[r²SCAN+rVV10] B2AsP in I-42d: average volume per atom = 12.6 Å^3/atom